Calculated properties

clean Pt(111) surface, surface Pt atom (bonded to H and 9 Pt; 0.1 Å above the adsorbate-free surface's top heavy atom; one of 3 alike) beside the adsorbed product of the step N2H4 → NHNH2* + H* (N2H4 dissociates at a bond to H), at a coverage of 0.94/nm²
functional: RPBE ΔSCF on r2SCAN+rVV10 geometries
remark: the program warned about the relaxation's electronic state; the product may have lower forms
core-level Pt 4f7/2 binding energy (from the Fermi level, calibrated to one measured line): 70.86 eV
core-level Pt 4f7/2 binding-energy shift (relative to the substrate's own line): -0.20 eV

bare GaN(10-10) surface, Pt atom (in C8H13Pt; bonded to 4 C, and to N and Ga of the surface) of reacted Pt(MeCp)Me3 (split into C8H13Pt (on Ga and N) and CH3 (on Ga)), at a coverage of 1.01/nm²
functional: PBEsol ΔSCF on r2SCAN+rVV10 geometries
remark: its lab check passed, but had no case like this; its calibration, in a metal, may not carry over; other products may be lower; less sure for a transition metal in a compound
core-level Pt 4f7/2 binding energy (from the vacuum level of the adsorbate-free surface, calibrated to one measured line): 77.72 eV